DFT results

compound, symmetry, method, polarization anisotropy of the absorption onset [eV], high-frequency dielectric constant ε∞ in the independent-particle approximation, photovoltaic efficiency limit for an absorber thickness of 500 nm [%], α(589 nm) [per μm]
Li₂CaSi₄S₄, P3̄m1, r²SCAN+rVV10 with independent particles and HSE06's gap, 1.55, 6.52, 28.1, 4.18